Calculated properties

Compound & System & Functional & e²qQ/h of ⁷³Ge [MHz] & Local spin population from Voronoi analysis [electrons] \\
\hline
tetragonal GeO₂ & complex of N at the O position and As at the Ge position, charge +1, spin 1/2, about Cs symmetry, nucleus: Ge with 5 O at 1.86 to 1.88 Å and 1 N at 1.97 Å, 1.97 Å from the atom with the most spin & PBEsol on HSE06 geometries & -11.3 & -0.006 \\